Calculated properties

MoHCp adsorbed on Si-terminated tetragonal MoSi2(112); rev-vdW-DF2; shortest bond from adsorbate Mo to surface Si: 2.56 Å; shortest bond from adsorbate Mo to surface Mo: 3.22 Å; shortest bond from adsorbate H to surface Mo: 1.92 Å; longest Mo-C bond length within the adsorbate: 2.33 Å; C-C bond length within the adsorbate: 1.43 Å; Mo-H bond length within the adsorbate: 1.84 Å